We ran r²SCAN-D4//ωB97X-D3(BJ) on the gas-phase dissociative ionization e⁻ + SiF3(OiPr) → SiF2(OiPr)⁺ + F + 2 e⁻ (remark: not checked against measurements) and found that its 0 K thermochemical threshold energy is 14.53 eV.
When the dissociative (e,2e) reaction of gas-phase SnH$_{2}$(AsH$_{3}$) leading to neutral SnH(AsH$_{3}$) and the H⁺ ion is calculated with B2GP-PLYP-D3(BJ)//ωB97X-D3(BJ) (remark: not checked against measurements), the 0 K thermochemical threshold energy is 16.16 eV.
When the O⁺ + Ca + 2e⁻ channel in the electron ionization of gas-phase CaO is calculated with CCSD(T)//ωB97X-D3(BJ) (remark: not checked against measurements), the 0 K thermochemical threshold energy is 17.44 eV.
When the dissociation of an isolated SnHBr molecule into SnBr and H⁻ upon capture of a free electron is calculated with CCSD(T)//ωB97X-D3(BJ) (remark: not checked against measurements), the 0 K thermochemical threshold energy is 1.78 eV.
When the gas-phase dissociative ionization e⁻ + Pd(allyl)(NH2) → Pd(NH2) + allyl⁺ + 2 e⁻ is calculated with PBE0-D3(BJ)//ωB97X-D3(BJ) (remark: not checked against measurements), the 0 K thermochemical threshold energy is 10.83 eV.
We ran r²SCAN-D4//ωB97X-D3(BJ) on the gas-phase dissociative ionization e⁻ + Nb(NtBu)Cl3 → NbCl3 + NtBu⁺ (rearranged) + 2 e⁻ (remark: not checked against measurements; the double hybrid and the other functionals disagree) and found that its 0 K thermochemical threshold energy is 11.47 eV.
We ran ωB97M-V//ωB97X-D3(BJ) on the gas-phase dissociative ionization e⁻ + GeH2(CO) → GeH2⁺ (as loosely held pieces) + CO + 2 e⁻ (remark: not checked against measurements) and found that its 0 K thermochemical threshold energy is 9.35 eV.
When the gas-phase dissociative electron attachment e⁻ + TaCpCl4 → TaCl4⁻ + Cp is calculated with PBE0-D3(BJ)//ωB97X-D3(BJ) (remark: not checked against measurements; a ground state's spin is unsure), the 0 K thermochemical threshold energy is 1.11 eV.
When the gas-phase dissociative ionization e⁻ + TiCl2(NMe2) → TiCl(NMe2) + Cl⁺ + 2 e⁻ is calculated with B2GP-PLYP-D3(BJ)//ωB97X-D3(BJ) (remark: not checked against measurements), the 0 K thermochemical threshold energy is 17.85 eV.
We ran ωB97M-V//ωB97X-D3(BJ) on the gas-phase dissociative ionization e⁻ + SnF2Cl → SnFCl⁺ + F + 2 e⁻ (remark: not checked against measurements) and found that its 0 K thermochemical threshold energy is 13.16 eV.
We ran ωB97M-V//ωB97X-D3(BJ) on the reaction Hf(SiH$_{3}$)Cl$_{3}$(g) + e⁻ → HfCl$_{3}$⁺(g) + SiH$_{3}$(g) + 2e⁻ (remark: not checked against measurements) and found that its 0 K thermochemical threshold energy is 10.45 eV.
We ran r²SCAN-D4//ωB97X-D3(BJ) on the gas-phase dissociative ionization e⁻ + HfCp(NMe2) → Hf(NMe2)⁺ + Cp + 2 e⁻ (remark: not checked against measurements) and found that its 0 K thermochemical threshold energy is 10.05 eV.
We ran ωB97M-V//ωB97X-D3(BJ) on the gas-phase dissociative electron attachment e⁻ + SeMe(SH) → Se(SH) + CH3⁻ (remark: not checked against measurements) and found that its 0 K thermochemical threshold energy is 2.33 eV.
When the dissociation of an isolated RuH(CO) molecule into Ru(CO) and H⁻ upon capture of a free electron is calculated with ωB97M-V//ωB97X-D3(BJ) (remark: not checked against measurements), the 0 K thermochemical threshold energy is 2.03 eV.
When the gas-phase ion-pair dissociation e⁻ + SFBr → SF⁺ + Br⁻ + e⁻ is calculated with B2GP-PLYP-D3(BJ)//ωB97X-D3(BJ) (remark: not checked against measurements), the 0 K thermochemical threshold energy is 9.02 eV.
We ran B2GP-PLYP-D3(BJ)//ωB97X-D3(BJ) on the gas-phase dissociative ionization e⁻ + PH2(iPr) → PH2⁺ + iPr + 2 e⁻ (remark: not checked against measurements) and found that its 0 K thermochemical threshold energy is 12.54 eV.
When the gas-phase dissociative ionization e⁻ + RhCp(CO)(NCMe) → Rh(CO)(NCMe) + Cp⁺ + 2 e⁻ (NCMe: acetonitrile) is calculated with PBE0-D3(BJ)//ωB97X-D3(BJ) (remark: not checked against measurements), the 0 K thermochemical threshold energy is 11.21 eV.
When the gas-phase EI fragmentation GaCl$_{2}$Br + e⁻ → [GaClBr]⁺ + Cl + 2e⁻ is calculated with r²SCAN-D4//ωB97X-D3(BJ) (remark: not checked against measurements), the 0 K thermochemical threshold energy is 12.13 eV.
When dissociative electron attachment to gas-phase CoOBr yielding CoO⁻ + Br is calculated with r²SCAN-D4//ωB97X-D3(BJ) (remark: not checked against measurements; a ground state's spin is unsure), the 0 K thermochemical threshold energy is 2.12 eV.
When the gas-phase dissociative electron attachment e⁻ + SiMe3(NEt2) → SiMe2(NEt2) + CH3⁻ is calculated with CCSD(T)//ωB97X-D3(BJ) (remark: not checked against measurements), the 0 K thermochemical threshold energy is 3.80 eV.
We ran PBE0-D3(BJ)//ωB97X-D3(BJ) on the gas-phase dissociative ionization e⁻ + TaClBr → TaBr⁺ + Cl + 2 e⁻ (remark: not checked against measurements; a ground state's spin is unsure) and found that its 0 K thermochemical threshold energy is 12.46 eV.
We ran B2GP-PLYP-D3(BJ)//ωB97X-D3(BJ) on the gas-phase dissociative ionization e⁻ + SiF4(thf) → SiF4⁺ + THF + 2 e⁻ (thf: tetrahydrofuran) (remark: not checked against measurements) and found that its 0 K thermochemical threshold energy is 15.60 eV.
We ran CCSD(T)//ωB97X-D3(BJ) on the dissociative (e,2e) reaction of gas-phase AsCl$_{2}$(NCO) leading to neutral AsCl(NCO) and the Cl⁺ ion (remark: not checked against measurements) and found that its 0 K thermochemical threshold energy is 16.07 eV.
When the gas-phase dissociative ionization e⁻ + BCl2(NHMe) → BCl2⁺ + NHMe + 2 e⁻ is calculated with PBE0-D3(BJ)//ωB97X-D3(BJ) (remark: not checked against measurements), the 0 K thermochemical threshold energy is 12.89 eV.
When the gas-phase dissociative ionization e⁻ + SiH(SiH3)2 → SiH3SiH + SiH3⁺ + 2 e⁻ is calculated with r²SCAN-D4//ωB97X-D3(BJ) (remark: not checked against measurements), the 0 K thermochemical threshold energy is 11.10 eV.
We ran CCSD(T)//ωB97X-D3(BJ) on the gas-phase dissociative ionization e⁻ + AlMe(iPr) → Al(iPr)⁺ + CH3 + 2 e⁻ (remark: not checked against measurements) and found that its 0 K thermochemical threshold energy is 9.17 eV.
When the gas-phase EI fragmentation GeOCl$_{2}$ + e⁻ → [GeOCl]⁺ + Cl + 2e⁻ is calculated with PBE0-D3(BJ)//ωB97X-D3(BJ) (remark: not checked against measurements), the 0 K thermochemical threshold energy is 12.82 eV.
We ran CCSD(T)//ωB97X-D3(BJ) on the gas-phase ion-pair formation e⁻ + c-C4H8 → C4H7⁺ (SMILES [CH]1CCC1) + H⁻ + e⁻ (parent molecule: cyclobutane) (remark: not checked against measurements) and found that its 0 K thermochemical threshold energy is 10.42 eV.
We ran ωB97M-V//ωB97X-D3(BJ) on dissociative electron attachment to gas-phase Mn(OH)(CO)3 producing Mn(CO)3⁻ and OH (remark: not checked against measurements; the double hybrid and the other functionals disagree; a ground state's spin is unsure; spin-contaminated) and found that its 0 K thermochemical threshold energy is 3.08 eV.
When the gas-phase ion-pair dissociation e⁻ + IrOI → IrI⁺ + O⁻ + e⁻ is calculated with B2GP-PLYP-D3(BJ)//ωB97X-D3(BJ) (remark: not checked against measurements; a ground state's spin is unsure), the 0 K thermochemical threshold energy is 12.21 eV.
When the gas-phase dissociative ionization e⁻ + GaMeBr2 → GaBr2 + CH3⁺ + 2 e⁻ is calculated with B2GP-PLYP-D3(BJ)//ωB97X-D3(BJ) (remark: not checked against measurements), the 0 K thermochemical threshold energy is 12.83 eV.
We ran r²SCAN-D4//ωB97X-D3(BJ) on the gas-phase dissociative electron attachment e⁻ + CoMe(CO)2 → CoMe(CO)⁻ + CO (remark: not checked against measurements) and found that its 0 K thermochemical threshold energy is -0.17 eV.